Relaxed structures from a DFT study of a Si vacancy near the interface of HfSiO4 on Si(001)

They can include metastable forms and reference structures, such as a clean host or a free molecule. Learned potentials proposed many of the starting structures, and made any amorphous part.

A periodic cell (H4Hf19O88Si122, charge -4), relaxed in r2SCAN:
233
Lattice="10.8885 0 0 0 10.8885 0 -1.2979 0.0441 32.6726" pbc="T T T"
O 3.585 6.81 0.014
O 9.277 1.428 0.119
O 1.246 3.932 0.065
Si 4.824 5.78 0.447
Si 5.654 10.231 0.447
Si 0.283 5.207 0.493
Si 7.458 8.637 0.643
Si 10.378 0.354 0.71
Si 8.136 2.49 0.652
Si 2.57 7.918 0.735
Si 2.313 2.876 0.773
Si 6.519 1.215 1.778
Si 9.369 4.162 1.761
Si 6.476 6.849 1.8
Si 3.883 4.144 1.92
Si 3.886 9.504 1.86
Si 9.229 9.56 1.892
Si 1.079 1.399 2.07
Si 1.145 6.71 2.083
Si 7.941 5.483 3.098
Si 5.232 2.667 3.155
Si 10.592 8.158 3.227
Si 2.523 10.875 3.234
Si 7.903 0.011 3.292
Si 10.622 2.829 3.313
Si 5.163 8.124 3.286
Si 2.559 5.419 3.398
Si 6.62 4.064 4.508
Si 3.869 1.359 4.605
Si 9.28 1.398 4.631
Si 9.252 6.796 4.597
Si 1.134 9.504 4.577
Si 6.551 9.504 4.635
Si 1.137 4.083 4.708
Si 3.881 6.802 4.727
Si -0.215 0.013 5.922
Si 5.276 5.405 5.949
Si 2.513 2.68 5.994
Si 7.94 2.743 5.963
Si 10.633 5.475 5.978
Si 7.932 8.142 5.98
Si 2.487 8.172 5.99
Si 5.207 10.891 5.973
Si 6.598 1.356 7.319
Si 3.898 4.062 7.317
Si 9.314 4.075 7.346
Si 1.134 6.805 7.34
Si 9.329 9.522 7.296
Si 1.146 1.321 7.351
Si 6.6 6.765 7.359
Si 3.864 9.518 7.357
Si -0.212 2.699 8.698
Si 5.245 2.702 8.67
Si 2.541 5.447 8.658
Si 7.969 5.418 8.716
Si 5.225 8.132 8.706
Si -0.218 8.168 8.67
Si 2.514 10.87 8.717
Si 7.985 10.883 8.661
Si 3.905 1.357 10.044
Si 1.194 4.078 10.027
Si 9.335 6.803 10.043
Si 6.629 9.516 10.038
Si 9.325 1.328 10.088
Si 6.595 4.04 10.072
Si 3.872 6.769 10.107
Si 1.151 9.483 10.064
Si 2.574 2.736 11.393
Si 7.924 2.666 11.447
Si -0.162 5.454 11.37
Si 7.976 8.14 11.408
Si -0.176 10.843 11.432
Si 5.272 10.889 11.392
Si 5.249 5.383 11.461
Si 2.512 8.153 11.458
Si 1.292 1.309 12.713
Si 9.35 4.079 12.677
Si 1.161 6.769 12.834
Si 6.612 6.783 12.785
Si 3.921 9.548 12.759
Si 9.335 9.474 12.802
Si 6.572 1.304 12.882
Si 3.92 4.003 12.887
Si -0.154 2.661 13.917
Si 8.027 5.415 14.095
Si 5.262 8.198 14.129
Si 2.766 0.134 14.191
Si 2.563 5.42 14.195
Si -0.19 8.151 14.214
Si 7.889 10.724 14.189
Si 5.218 2.61 14.382
Si 9.353 1.328 15.244
Si 1.321 9.631 15.339
Si 1.16 3.942 15.368
Si 6.666 4.08 15.512
Si 3.903 6.861 15.54
Si 9.254 6.814 15.586
Si 6.363 9.614 15.671
Si 4.106 1.276 16.125
Si -0.022 0.171 16.576
Si 8.297 2.825 16.678
Si -0.41 5.072 16.678
Si 5.7 5.881 16.678
Si 7.3 7.664 16.82
Si 2.623 8.406 16.844
Si 2.131 2.404 16.914
O 9.354 3.986 17.145
O 0.939 1.292 17.39
H 10.12 10.269 17.588
O 4.853 1.161 17.737
O 1.384 7.76 17.671
O 8.082 1.968 18.033
O 3.502 9.146 18.035
O 0.338 5.434 18.057
H 5.373 5.513 18.084
O 2.313 3.071 18.398
O 7.53 7.67 18.475
Hf 0.451 7.009 19.172
Si 4.59 1.184 19.324
O 3.008 0.764 19.647
O 9.899 8.563 19.722
O -0.348 0.513 19.789
Hf 8.787 1.764 19.857
Hf 1.415 2.186 19.943
Hf 3.278 9.562 19.945
O 9.569 5.914 19.989
O 1.317 9.315 20.031
O 4.968 2.573 20.076
O 7.487 0.433 20.23
O -0.264 3.314 20.157
O 5.152 10.727 20.238
O 4.193 5.185 20.301
Hf 8.169 7.423 20.295
O 8.166 3.626 20.434
O 1.813 6.402 20.399
Si -0.182 9.862 20.356
Si 9.531 4.425 20.7
O 4.003 7.861 20.755
Si 4.152 3.693 20.949
Si 3.314 6.378 20.974
O 2.613 3.257 21.088
O 7.529 9.111 21.229
Si 6.521 10.488 21.328
O 6.973 6.319 21.618
O 1.281 1.109 21.938
O -0.509 9.906 21.948
O 9.252 1.677 22.076
O 3.048 9.938 22.128
O 9.784 4.806 22.269
O 4.891 3.91 22.424
O 9.185 7.473 22.354
O 6.778 0.71 22.543
O 5.628 9.378 22.487
O 3.354 6.353 22.574
Si 2.556 0.458 22.767
O 3.744 1.488 22.959
Si 7.924 1.74 23.07
Hf 7.215 8.138 23.116
Hf 3.965 8.216 23.124
Hf -0.283 0.418 23.228
Hf 6.485 5.15 23.245
Si 9.54 6.127 23.193
O 7.275 3.193 23.359
O 5.619 7.065 23.763
O 1.951 8.071 23.952
O 8.147 5.981 24.052
O -0.044 6.221 24.13
O 1.738 0.156 24.151
Hf 4.589 2.782 24.165
O 8.776 1.018 24.305
O 7.705 9.209 24.65
Si 1.246 6.879 24.826
O -0.335 10.038 24.885
O 5.693 1.386 24.967
O 3.905 9.197 25.054
O 5.592 4.497 25.156
O 2.342 5.745 25.228
O 3.014 3.212 25.298
Hf 1.69 9.482 25.664
Hf 8.795 10.363 25.749
O 0.864 7.745 26.141
Si 2.493 4.458 26.191
Si 5.865 1.136 26.53
Si 4.471 9.272 26.579
O 7.389 0.72 26.924
O 9.784 1.203 26.941
O 1.045 4.287 26.936
O 5.597 8.172 26.994
O 5.012 10.742 26.951
Hf 5.676 4.459 27.181
O 1.137 10.639 27.183
O 5.54 2.526 27.262
O 3.557 4.673 27.43
O 3.115 9.132 27.438
O 8.956 9.229 27.382
O 7.603 4.71 27.719
Si 0.161 0.788 27.805
O 1.103 2.019 28.375
O 5.181 6.163 28.623
Si 5.773 7.678 28.555
Hf 8.373 1.099 28.672
Hf 0.578 4.103 28.781
O 9.545 3.205 28.882
O 7.361 7.701 28.92
Si 8.465 8.906 28.879
O 3.533 0.863 29.012
Si 8.624 4.599 28.973
O -0.947 5.608 29.047
O -0.617 0.313 29.178
Si 2.299 1.7 29.54
O 4.891 8.601 29.52
O 7.818 10.266 29.467
O 5.229 3.82 29.555
O 1.598 5.715 29.641
Hf 3.668 5.06 29.705
Hf 3.336 9.806 29.667
O 7.137 2.088 29.758
O -1.103 8.504 29.804
O 2.396 3.31 29.863
O 1.62 8.781 29.91
O 7.701 4.56 30.314
Si 6.529 3.408 30.439
Hf 0.172 7.016 30.436
O 1.587 0.65 30.559
Hf 0.182 10.093 30.736
O 3.869 10.261 31.547
O 3.972 5.39 31.581
O -0.938 6.075 31.735
H 6.584 8.281 31.94
O 6.133 3.184 31.974
O -1.018 10.811 32.044
O 0.402 8.43 32.057
H 1.711 2.224 32.339

A periodic cell (H4Hf19O88Si122, charge -4), relaxed in r2SCAN:
233
Lattice="10.8885 0 0 0 10.8885 0 -1.2979 0.0441 32.6726" pbc="T T T"
O 3.595 6.805 0.021
O 9.289 1.424 0.128
O 1.255 3.923 0.08
Si 4.833 5.771 0.442
Si 5.657 10.223 0.442
Si 0.291 5.199 0.497
Si 7.467 8.635 0.648
Si 10.388 0.347 0.717
Si 8.146 2.485 0.655
Si 2.574 7.911 0.732
Si 2.325 2.869 0.786
Si 6.525 1.21 1.781
Si 9.376 4.157 1.769
Si 6.483 6.844 1.802
Si 3.894 4.142 1.929
Si 3.89 9.5 1.862
Si 9.236 9.558 1.903
Si 1.087 1.393 2.08
Si 1.151 6.708 2.086
Si 7.949 5.481 3.106
Si 5.244 2.666 3.165
Si 10.602 8.156 3.239
Si 2.532 10.87 3.248
Si 7.91 0.012 3.301
Si 10.631 2.826 3.324
Si 5.171 8.122 3.291
Si 2.567 5.42 3.406
Si 6.631 4.064 4.524
Si 3.88 1.359 4.616
Si 9.288 1.399 4.645
Si 9.259 6.796 4.607
Si 1.143 9.501 4.597
Si 6.559 9.503 4.643
Si 1.147 4.084 4.719
Si 3.89 6.803 4.738
Si -0.206 0.015 5.941
Si 2.523 2.683 6.008
Si 7.953 2.746 5.983
Si 5.285 5.408 5.965
Si 10.642 5.478 5.991
Si 7.942 8.144 5.992
Si 2.5 8.171 6.013
Si 5.219 10.893 5.986
Si 6.609 1.358 7.338
Si 3.906 4.064 7.334
Si 9.335 9.525 7.314
Si 1.158 1.327 7.369
Si 9.328 4.083 7.367
Si 1.14 6.803 7.361
Si 6.61 6.771 7.375
Si 3.878 9.525 7.376
Si -0.196 2.705 8.72
Si 5.255 2.706 8.689
Si 2.543 5.439 8.681
Si 7.983 5.43 8.735
Si 5.237 8.139 8.727
Si -0.203 8.18 8.69
Si 2.532 10.882 8.738
Si 7.992 10.886 8.685
Si 9.341 1.332 10.104
Si 3.922 1.365 10.077
Si 6.606 4.047 10.084
Si 1.215 4.064 10.073
Si 3.87 6.778 10.113
Si 9.351 6.818 10.063
Si 1.17 9.499 10.086
Si 6.634 9.526 10.071
Si -0.145 5.465 11.386
Si 8.002 8.163 11.432
Si 5.274 10.898 11.437
Si 2.598 2.72 11.459
Si 7.933 2.665 11.454
Si 5.242 5.393 11.453
Si 2.527 8.167 11.48
Si -0.146 10.868 11.457
Si 9.365 4.076 12.669
Si 1.321 1.287 12.806
Si 6.596 6.798 12.754
Si 9.365 9.519 12.822
Si 3.925 9.551 12.815
Si 6.591 1.315 12.913
Si 3.948 4.025 12.924
Si 1.178 6.784 12.852
Si -0.124 2.7 13.94
Si 7.988 5.408 14.024
Si 5.315 8.223 14.145
Si 2.583 5.452 14.223
Si -0.184 8.164 14.22
Si 7.928 10.759 14.225
Si 2.742 0.043 14.335
Si 5.247 2.627 14.42
Si 9.391 1.387 15.279
Si 1.147 4.015 15.406
Si 6.717 4.1 15.53
Si 9.164 6.844 15.459
Si 3.961 6.879 15.55
Si 1.29 9.513 15.546
Si 6.4 9.647 15.696
Si 4.058 1.338 16.143
Si -0.039 0.198 16.642
Si -0.445 5.262 16.584
Si 8.406 2.945 16.72
Si 5.737 5.885 16.683
Si 7.31 7.678 16.787
Si 2.096 2.468 16.945
Si 2.859 8.432 16.986
O 9.455 4.12 17.233
O 0.927 1.325 17.45
H 10.032 10.363 17.648
O 4.823 1.219 17.706
O 0.303 6.091 17.759
O 3.781 9.513 17.83
O 8.14 2.072 18.05
H 5.404 5.526 18.09
O 2.28 3.125 18.429
O 7.568 7.639 18.437
O 2.225 7.805 18.399
Si 4.536 1.115 19.293
Hf 0.535 7.181 19.322
O 2.95 0.693 19.591
O 9.848 8.601 19.731
O -0.413 0.543 19.813
Hf 3.191 9.43 19.76
Hf 8.741 1.814 19.898
Hf 1.38 2.132 19.922
O 9.666 5.938 19.973
O 4.908 2.503 20.065
O -0.268 3.312 20.13
O 1.206 9.332 20.093
O 7.433 0.461 20.2
O 5.11 10.654 20.176
O 4.081 5.128 20.275
Hf 8.162 7.386 20.266
O 8.176 3.702 20.442
Si -0.283 9.91 20.406
O 1.652 6.267 20.62
Si 9.575 4.454 20.689
O 3.881 7.796 20.715
Si 4.095 3.633 20.926
Si 3.225 6.305 21.007
O 2.569 3.175 21.101
O 7.496 9.089 21.16
Si 6.479 10.462 21.27
O 6.943 6.314 21.583
O 1.244 1.06 21.913
O -0.635 9.933 21.986
O 3.031 9.896 22.047
O 9.206 1.705 22.094
O 9.826 4.803 22.262
O 9.165 7.451 22.332
O 4.861 3.879 22.382
O 5.603 9.343 22.437
O 6.757 0.651 22.523
O 3.411 6.31 22.599
Si 2.541 0.403 22.71
O 3.727 1.435 22.945
Si 7.866 1.708 23.076
Hf 7.196 8.135 23.075
Hf 3.939 8.211 23.083
Hf 6.426 5.158 23.216
Si 9.526 6.11 23.182
Hf -0.308 0.437 23.252
O 7.167 3.14 23.362
O 5.622 7.067 23.752
O 1.933 8.044 23.926
O 8.12 5.926 24.007
O 1.728 0.105 24.106
Hf 4.611 2.733 24.118
O -0.088 6.231 24.155
O 8.735 0.999 24.31
O 7.7 9.181 24.625
Si 1.233 6.861 24.818
O -0.349 10.044 24.892
O 5.692 1.337 24.96
O 3.893 9.175 25.038
O 5.572 4.489 25.137
O 2.319 5.716 25.21
O 3.038 3.191 25.264
Hf 1.686 9.468 25.646
Hf 8.768 10.334 25.744
O 0.871 7.735 26.135
Si 2.499 4.425 26.163
Si 5.855 1.109 26.527
Si 4.459 9.248 26.565
O 7.376 0.686 26.93
O 9.773 1.181 26.936
O 1.052 4.243 26.915
O 4.996 10.718 26.948
O 5.59 8.153 26.984
O 5.54 2.506 27.249
Hf 5.669 4.44 27.151
O 1.146 10.638 27.159
O 3.555 4.649 27.411
O 3.107 9.108 27.429
O 8.945 9.2 27.376
O 7.597 4.693 27.703
Si 0.156 0.767 27.792
O 1.091 1.998 28.377
Si 5.766 7.654 28.543
O 5.176 6.139 28.609
Hf 8.37 1.077 28.667
Hf 0.576 4.086 28.76
O 9.541 3.189 28.866
O 7.353 7.68 28.916
Si 8.458 8.883 28.875
O 3.52 0.842 29.011
Si 8.618 4.583 28.955
O -0.95 5.592 29.035
O -0.618 0.282 29.165
Si 2.287 1.682 29.539
O 4.884 8.574 29.513
O 7.818 10.245 29.466
O 5.222 3.793 29.56
O 1.595 5.699 29.627
Hf 3.668 5.037 29.695
Hf 3.335 9.784 29.657
O 7.139 2.068 29.759
O -1.109 8.482 29.801
O 2.388 3.294 29.855
O 1.615 8.768 29.901
O 7.699 4.546 30.299
Si 6.53 3.391 30.434
Hf 0.169 6.995 30.425
O 1.576 0.64 30.567
Hf 0.178 10.077 30.733
O 3.869 10.243 31.542
O 3.967 5.38 31.572
O -0.931 6.056 31.734
H 6.599 8.28 31.948
O 6.146 3.177 31.975
O 0.407 8.412 32.051
O -1.014 10.797 32.05
H 1.723 2.217 32.352

A periodic cell (H4Hf19O88Si122, charge -3, net moment 1 μB), relaxed in r2SCAN:
233
Lattice="10.8885 0 0 0 10.8885 0 -1.2979 0.0441 32.6726" pbc="T T T"
O 9.292 1.423 0.137
O 1.256 3.93 0.069
O 3.622 6.812 0.066
Si 4.853 5.766 0.442
Si 5.655 10.228 0.425
Si 0.291 5.207 0.478
Si 8.147 2.489 0.646
Si 7.469 8.636 0.628
Si 10.391 0.341 0.708
Si 2.576 7.918 0.724
Si 2.324 2.872 0.764
Si 6.524 1.214 1.768
Si 9.376 4.162 1.756
Si 6.495 6.852 1.799
Si 3.894 4.134 1.917
Si 3.887 9.51 1.854
Si 9.231 9.555 1.892
Si 1.091 1.396 2.064
Si 1.148 6.711 2.075
Si 7.942 5.475 3.104
Si 5.244 2.662 3.16
Si 10.601 8.157 3.233
Si 2.526 10.868 3.24
Si 7.901 0.007 3.288
Si 10.631 2.827 3.308
Si 5.17 8.127 3.283
Si 2.56 5.413 3.393
Si 6.625 4.058 4.513
Si 3.873 1.356 4.602
Si 9.281 1.397 4.619
Si 9.252 6.793 4.592
Si 1.14 9.5 4.582
Si 6.556 9.502 4.632
Si 1.143 4.078 4.703
Si 3.882 6.8 4.715
Si 5.279 5.401 5.947
Si -0.213 10.895 5.921
Si 2.51 2.682 5.993
Si 7.942 2.738 5.963
Si 10.642 5.463 5.975
Si 7.926 8.141 5.977
Si 2.488 8.168 5.991
Si 5.213 10.88 5.974
Si 1.144 1.32 7.35
Si 6.599 1.352 7.321
Si 3.897 4.061 7.316
Si 9.313 4.072 7.347
Si 1.133 6.802 7.339
Si 9.325 9.521 7.294
Si 6.598 6.762 7.36
Si 3.862 9.515 7.359
Si -0.211 2.698 8.704
Si 5.245 2.702 8.673
Si 2.535 5.44 8.662
Si 7.963 5.412 8.72
Si 5.226 8.131 8.712
Si -0.219 8.166 8.671
Si 2.507 10.866 8.72
Si 7.98 10.877 8.667
Si 3.902 1.354 10.044
Si 1.193 4.074 10.032
Si 9.332 6.799 10.043
Si 6.626 9.512 10.043
Si 9.322 1.325 10.088
Si 6.592 4.036 10.075
Si 3.869 6.765 10.106
Si 1.147 9.48 10.066
Si 2.572 2.732 11.402
Si -0.165 5.451 11.377
Si 7.973 8.135 11.415
Si -0.18 10.839 11.44
Si 5.267 10.886 11.399
Si 7.921 2.662 11.454
Si 5.245 5.38 11.468
Si 2.507 8.149 11.463
Si 1.285 1.307 12.722
Si 9.345 4.078 12.682
Si 1.156 6.767 12.84
Si 6.607 6.781 12.793
Si 3.915 9.544 12.764
Si 9.327 9.473 12.808
Si 6.566 1.303 12.889
Si 3.915 4.003 12.896
Si -0.159 2.662 13.924
Si 8.021 5.415 14.103
Si 5.255 8.196 14.136
Si 2.763 0.132 14.197
Si 2.558 5.421 14.203
Si -0.196 8.15 14.217
Si 7.881 10.723 14.195
Si 5.213 2.609 14.391
Si 9.345 1.328 15.248
Si 1.314 9.629 15.338
Si 1.158 3.941 15.373
Si 6.66 4.082 15.519
Si 3.895 6.861 15.548
Si 9.249 6.814 15.591
Si 6.354 9.616 15.676
Si 4.108 1.275 16.137
Si -0.03 0.168 16.574
Si 8.293 2.828 16.684
Si -0.41 5.076 16.686
Si 5.694 5.882 16.685
Si 7.294 7.665 16.827
Si 2.127 2.399 16.919
Si 2.612 8.408 16.85
O 9.351 3.99 17.14
O 0.935 1.286 17.375
H 10.111 10.266 17.585
O 4.851 1.159 17.737
O 1.364 7.767 17.663
O 8.078 1.97 18.035
O 3.493 9.15 18.033
O 0.339 5.439 18.06
H 5.367 5.511 18.089
O 2.304 3.07 18.398
O 7.525 7.676 18.475
Hf 0.447 7.017 19.179
Si 4.587 1.187 19.327
O 3.004 0.769 19.646
O 9.894 8.57 19.722
O -0.35 0.518 19.788
Hf 8.784 1.768 19.863
Hf 3.273 9.566 19.948
Hf 1.413 2.196 19.958
O 9.568 5.92 19.989
O 1.312 9.315 20.027
O 4.966 2.579 20.07
O 7.482 0.439 20.232
O -0.266 3.32 20.16
O 5.149 10.731 20.238
O 4.196 5.191 20.295
Hf 8.166 7.428 20.3
O 8.165 3.633 20.434
O 1.815 6.407 20.393
Si -0.185 9.867 20.356
Si 9.529 4.431 20.702
O 4.005 7.866 20.75
Si 4.155 3.701 20.945
Si 3.316 6.383 20.97
O 2.615 3.267 21.09
O 7.526 9.116 21.23
Si 6.517 10.492 21.33
O 6.97 6.326 21.616
O 1.28 1.116 21.937
O -0.509 9.913 21.948
O 9.248 1.682 22.076
O 3.042 9.94 22.125
O 9.782 4.813 22.271
O 4.894 3.916 22.419
O 9.183 7.479 22.353
O 6.775 0.714 22.545
O 5.624 9.383 22.489
O 3.353 6.358 22.57
Si 2.555 0.462 22.764
O 3.746 1.489 22.952
Si 7.92 1.744 23.071
Hf 7.211 8.142 23.118
Hf 3.963 8.218 23.124
Hf -0.285 0.425 23.227
Hf 6.484 5.156 23.241
Si 9.538 6.134 23.194
O 7.269 3.195 23.362
O 5.616 7.069 23.763
O 1.947 8.073 23.951
O 1.737 0.161 24.148
O 8.143 5.989 24.05
O -0.05 6.228 24.137
Hf 4.594 2.782 24.154
O 8.776 1.02 24.305
O 7.7 9.212 24.653
Si 1.247 6.88 24.826
O -0.333 10.04 24.885
O 5.693 1.388 24.967
O 3.895 9.198 25.062
O 5.592 4.502 25.152
O 2.344 5.746 25.225
O 3.023 3.212 25.296
Hf 1.682 9.486 25.655
Hf 8.792 10.366 25.744
O 0.872 7.746 26.145
Si 2.497 4.457 26.184
Si 5.865 1.14 26.53
Si 4.472 9.275 26.581
O 7.389 0.721 26.924
O 9.787 1.205 26.94
O 1.048 4.284 26.93
O 5.598 8.175 26.997
O 5.012 10.746 26.953
Hf 5.68 4.462 27.166
O 1.142 10.634 27.189
O 5.548 2.53 27.266
O 3.558 4.672 27.431
O 8.955 9.235 27.382
O 3.127 9.134 27.458
O 7.605 4.714 27.713
Si 0.163 0.787 27.801
O 1.105 2.018 28.375
O 5.185 6.159 28.62
Si 5.774 7.675 28.554
Hf 8.373 1.099 28.666
Hf 0.581 4.101 28.771
O 9.549 3.212 28.878
O 7.362 7.702 28.922
Si 8.459 8.911 28.874
O 3.533 0.859 29.014
Si 8.624 4.604 28.965
O -0.946 5.616 29.041
O -0.616 0.313 29.177
Si 2.3 1.699 29.538
O 4.892 8.59 29.529
O 7.817 10.271 29.469
O 5.228 3.815 29.565
O 1.599 5.717 29.64
Hf 3.335 9.793 29.635
Hf 3.673 5.056 29.691
O 7.148 2.089 29.767
O -1.107 8.507 29.801
O 2.397 3.311 29.862
O 1.611 8.777 29.894
O 7.705 4.566 30.31
Si 6.536 3.411 30.436
Hf 0.16 7.012 30.402
O 1.584 0.655 30.564
Hf 0.19 10.094 30.721
O 3.865 10.252 31.536
O 3.979 5.389 31.576
O -0.932 6.073 31.726
H 6.601 8.273 31.931
O 6.147 3.189 31.977
O 0.425 8.412 32.043
O -1.009 10.786 32.052
H 1.724 2.216 32.335

A periodic cell (H4Hf19O88Si122, charge -1, net moment 1 μB), relaxed in r2SCAN:
233
Lattice="10.8885 0 0 0 10.8885 0 -1.2979 0.0441 32.6726" pbc="T T T"
O 1.252 3.925 0.043
O 9.274 1.421 0.121
O 3.62 6.803 0.054
Si 5.659 10.233 0.445
Si 0.284 5.196 0.459
Si 4.847 5.759 0.451
Si 8.131 2.485 0.634
Si 7.465 8.637 0.613
Si 10.369 0.341 0.703
Si 2.318 2.867 0.741
Si 2.576 7.905 0.722
Si 9.366 4.159 1.73
Si 6.519 1.218 1.766
Si 6.491 6.856 1.786
Si 3.876 9.509 1.843
Si 3.88 4.128 1.906
Si 9.221 9.551 1.881
Si 1.08 1.398 2.04
Si 1.141 6.7 2.058
Si 5.238 2.667 3.146
Si 7.933 5.473 3.082
Si 10.601 8.156 3.214
Si 2.512 10.868 3.22
Si 7.896 0.007 3.28
Si 10.624 2.829 3.289
Si 5.165 8.132 3.273
Si 2.547 5.408 3.385
Si 6.618 4.062 4.491
Si 3.864 1.357 4.568
Si 9.276 1.4 4.599
Si 9.243 6.795 4.559
Si 1.134 9.5 4.56
Si 6.547 9.508 4.616
Si 1.131 4.077 4.686
Si 3.874 6.802 4.693
Si 7.934 2.747 5.947
Si 5.276 5.404 5.93
Si -0.216 10.895 5.905
Si 2.508 2.68 5.967
Si 10.631 5.469 5.954
Si 7.918 8.147 5.951
Si 2.478 8.174 5.977
Si 5.202 10.89 5.956
Si 1.147 1.323 7.318
Si 6.582 1.368 7.297
Si 3.889 4.06 7.284
Si 9.302 4.088 7.327
Si 1.113 6.811 7.316
Si 6.593 6.774 7.331
Si 3.846 9.534 7.333
Si 9.311 9.525 7.266
Si 2.512 5.429 8.616
Si 7.964 10.884 8.628
Si -0.201 2.712 8.656
Si 5.238 2.72 8.659
Si 7.956 5.437 8.701
Si 5.216 8.144 8.669
Si -0.235 8.177 8.654
Si 2.497 10.875 8.706
Si 9.335 1.333 10.006
Si 3.895 1.367 10.023
Si 1.186 4.073 10.007
Si 6.591 4.065 10.049
Si 3.852 6.76 10.017
Si 9.327 6.811 10.037
Si 1.129 9.488 10.044
Si 6.618 9.514 9.998
Si 5.269 10.89 11.346
Si 2.567 2.747 11.382
Si 7.981 2.689 11.362
Si -0.17 5.446 11.354
Si 5.219 5.428 11.399
Si 2.48 8.096 11.381
Si 7.957 8.16 11.39
Si -0.217 10.861 11.392
Si 3.895 9.484 12.627
Si 1.215 1.345 12.669
Si 6.642 1.334 12.741
Si 9.35 4.085 12.675
Si 6.567 6.811 12.741
Si 3.913 4.069 12.831
Si 1.147 6.747 12.817
Si 9.296 9.52 12.779
Si -0.151 2.702 13.96
Si 7.95 5.412 14.022
Si 2.628 10.878 13.988
Si -0.253 8.134 14.135
Si 5.227 8.23 14.076
Si 5.314 2.663 14.156
Si 2.55 5.424 14.213
Si 7.891 10.817 14.163
Si 9.35 1.387 15.295
Si 1.227 9.555 15.319
Si 4.305 0.918 15.404
Si 1.184 3.94 15.454
Si 6.666 4.084 15.51
Si 9.151 6.831 15.461
Si 3.91 6.889 15.518
Si 6.293 9.725 15.592
Si -0.045 0.151 16.576
Si -0.444 5.218 16.577
O 3.519 1.677 16.673
Si 8.354 2.932 16.745
Si 5.691 5.901 16.658
Si 7.276 7.696 16.81
Si 2.761 8.553 16.775
Si 2.097 2.386 17.044
O 9.41 4.111 17.22
O 0.985 1.189 17.393
O 3.694 9.664 17.602
H 10.114 10.254 17.61
O 0.291 6.028 17.776
O 8.105 2.078 18.101
H 5.338 5.523 18.054
O 1.963 8.106 18.172
O 2.184 3.05 18.521
O 7.562 7.68 18.462
Hf 0.503 7.228 19.252
Hf 3.15 9.529 19.503
O 9.855 8.647 19.795
O -0.378 0.598 19.883
Hf 8.726 1.819 19.945
O 2.968 0.749 20.017
O 9.645 5.957 20.012
Hf 1.338 2.216 20.085
O 4.008 7.877 20.091
O -0.312 3.346 20.177
O 1.245 9.395 20.162
O 7.522 0.393 20.34
O 4.169 5.205 20.256
Hf 8.172 7.404 20.297
O 1.781 6.389 20.421
O 4.908 2.584 20.474
O 8.143 3.705 20.519
Si -0.249 9.948 20.469
O 5.154 10.691 20.599
Si 9.532 4.481 20.742
Si 3.362 6.542 20.748
Si 4.302 1.15 20.867
Si 4.037 3.845 21.093
O 2.514 3.341 21.22
O 7.547 9.04 21.308
Si 6.605 10.413 21.456
O 6.977 6.294 21.636
O 1.277 1.084 22.067
O -0.605 9.993 22.054
O 9.223 1.756 22.175
O 3.033 9.772 22.203
O 9.835 4.803 22.312
O 3.533 6.665 22.332
O 9.219 7.444 22.387
O 3.878 1.299 22.524
O 4.719 4.072 22.587
O 5.688 9.285 22.642
O 6.818 0.624 22.674
Si 2.546 0.298 22.784
Si 7.903 1.727 23.169
Si 9.581 6.111 23.241
Hf 7.288 8.063 23.211
Hf -0.288 0.488 23.335
Hf 6.462 5.188 23.252
Hf 4.025 8.291 23.311
O 7.071 3.098 23.444
O 5.679 6.982 23.898
O 8.163 5.948 24.064
O 1.99 8.055 24.078
O -0.038 6.226 24.214
O 1.913 0.188 24.263
Hf 4.683 2.827 24.261
O 8.784 1.047 24.399
O 7.789 9.181 24.691
Si 1.255 6.869 24.923
O 5.477 1.21 25.018
O -0.261 10.101 24.95
O 5.568 4.39 25.224
O 2.363 5.717 25.244
O 3.941 9.212 25.196
O 3.022 3.183 25.263
Hf 1.723 9.464 25.771
Hf 8.833 10.349 25.814
Si 2.495 4.416 26.195
O 0.877 7.726 26.245
Si 5.831 1.053 26.576
Si 4.499 9.223 26.716
O 7.395 0.715 26.895
O 1.042 4.241 26.923
O 9.796 1.177 26.979
O 5.603 8.092 27.07
O 5.078 10.657 27.149
O 5.534 2.467 27.266
Hf 5.67 4.401 27.281
O 1.134 10.588 27.299
O 3.548 4.619 27.444
O 8.943 9.196 27.421
O 3.119 9.091 27.535
O 7.599 4.685 27.748
Si 0.158 0.77 27.866
O 1.104 2.005 28.407
Si 5.774 7.626 28.64
Hf 8.354 1.08 28.682
O 5.167 6.117 28.689
Hf 0.576 4.084 28.777
O 9.549 3.197 28.899
Si 8.443 8.885 28.918
O 3.529 0.848 29.043
Si 8.628 4.587 28.995
O -0.944 5.602 29.047
O 7.363 7.663 28.997
O -0.646 0.32 29.231
O 5.227 3.785 29.535
O 7.786 10.253 29.475
Si 2.298 1.684 29.572
O 1.6 5.703 29.638
O 4.881 8.557 29.586
Hf 3.643 5.033 29.729
Hf 3.332 9.785 29.688
O 7.135 2.074 29.775
O -1.11 8.502 29.827
O 2.388 3.295 29.895
O 1.611 8.755 29.934
O 7.698 4.548 30.333
Si 6.524 3.397 30.441
Hf 0.165 7.008 30.407
O 1.582 0.63 30.587
Hf 0.182 10.077 30.749
O 3.984 5.356 31.596
O 3.869 10.267 31.561
O -0.944 6.068 31.715
H 6.592 8.282 31.914
O 6.11 3.177 31.973
O 0.403 8.397 32.059
O -1.027 10.77 32.059
H 1.729 2.21 32.321
